Simulation summary

With r2SCAN, we obtain for a (001)-oriented LaZn₂Al₂ surface (I4/mmm, tetragonal) (outermost layer half a layer of La, subsurface Zn) a surface energy of 1.58 J/m².

Calculations on the (10-14) surface of YIn(BO3)2 (R-3) (ending in O over O and YInB2O2) with r2SCAN yield a surface energy of 0.92 J/m².

With r2SCAN+U+rVV10, we obtain for a (100)-oriented ferrous fluoborate surface (C2/m, monoclinic) (outermost layer half a layer of F, subsurface B, half a layer of F and 2 F) a surface energy of 0.20 J/m².

Calculations on the (0001) surface of YPtP (P-6m2) (ending in half a plane of Y over PtP) with r2SCAN yield a surface energy of 1.70 J/m².

With r2SCAN+rVV10, we obtain for the (100) surface of Te3SeO8 (P-1) (ending in O over O and Te) a surface energy of 0.59 J/m².

With r2SCAN+rVV10, we obtain for the (11-1) surface of Al2(SO4)(OH)3Cl·6H2O (C2/c) (ending in O (out of OH2) over H, 2 H (out of OH2) and H) a surface energy of 0.43 J/m².

Calculations on a (112̄0)-oriented ordered In₀.₅Ga₀.₅As₀.₅P₀.₅ surface (R3m, rhombohedral) (outermost layer InGaAsP, subsurface InGaAsP) with r2SCAN+rVV10 yield a surface energy of 0.68 J/m².

With r2SCAN, we obtain for a (011)-oriented distrontium diphosphate surface (Pnma, orthorhombic) (outermost layer Sr, subsurface O) a surface energy of 0.60 J/m².

Calculations on a (100)-oriented yttrium pentaphosphide surface (P2₁/m, monoclinic) (outermost layer half a layer of Y, subsurface 3 P) with r2SCAN yield a surface energy of 0.73 J/m².

With r2SCAN, we obtain for a (210)-oriented rock-salt magnesium selenide surface (outermost layer MgSe, subsurface MgSe) a surface energy of 0.61 J/m².

With r2SCAN, we obtain for a (100)-oriented diruthenium phosphide surface (Pnma, orthorhombic) (outermost layer half a layer of P, subsurface Ru) a surface energy of 2.16 J/m².

With r2SCAN+rVV10, we obtain for a (101̄)-oriented C₈H₁₆FeN₄Na₂O₄S₂ surface (P2₁/c, monoclinic) (outermost layer 2 H (out of 3 H), subsurface CH, half a layer of H₆O₄N₂, S, CN, C₂H, 3 H, Na₂Fe, H (out of 3 H) and CH) a surface energy of 0.25 J/m².

With r2SCAN, we obtain for a (100)-oriented B20 RuGe surface (outermost layer Ru, subsurface Ge) a surface energy of 1.78 J/m².

With r2SCAN, we obtain for a (145̄0)-oriented Gd₆BiO₁₂ surface (R3̄, rhombohedral) (outermost layer 2 O, subsurface Gd₆BiO₈) a surface energy of 1.19 J/m².

With r2SCAN+rVV10, we obtain for a (0001)-oriented InGeTe surface (R3̄m, rhombohedral) (outermost layer Te, subsurface In) a surface energy of 0.13 J/m².

With r2SCAN+rVV10, we obtain for a (100)-oriented diarsenic pentasulfide surface (Fdd2, orthorhombic) (outermost layer S (out of AsS), subsurface As (out of AsS) and S) a surface energy of 0.37 J/m².

Calculations on a (101)-oriented Ba₂MnTaO₆ surface (I4/mmm, tetragonal) (outermost layer half a layer of Mn, subsurface BaO₂) with r2SCAN+U yield a surface energy of 1.38 J/m².

With r2SCAN, we obtain for a (201̄)-oriented caesium diuranate surface (C2/m, monoclinic) (outermost layer O, subsurface O and U) a surface energy of 0.46 J/m².

With r2SCAN+rVV10, we obtain for a (100)-oriented C₂H₈Cl₂CuN₄ surface (C2/c, monoclinic) (outermost layer CuNCl, subsurface N) a surface energy of 0.36 J/m².

With r2SCAN+rVV10, we obtain for a (101)-oriented chalcopyrite-type zinc tin antimonide surface (outermost layer half a layer of Sb, subsurface Zn) a surface energy of 0.72 J/m².

Calculations on the (01-11) surface of Sn4Te5 (P-3m1) (ending in half a plane of Te over Te and Sn) with r2SCAN+rVV10 yield a surface energy of 0.44 J/m².

Calculations on a (101̄0)-oriented LaAgO₂ surface (P6₃/mmc, hexagonal) (outermost layer AgO₂, subsurface 2 La) with r2SCAN yield a surface energy of 0.62 J/m².

Calculations on the (10-10) surface of Nd2TeS2 (P-3m1) (ending in half a plane of Te over NdS) with r2SCAN+rVV10 yield a surface energy of 0.85 J/m².

With r2SCAN, we obtain for a (130)-oriented CaV₄O₆ surface (Cmcm, orthorhombic) (outermost layer half a layer of CaO, subsurface O) a surface energy of 1.17 J/m².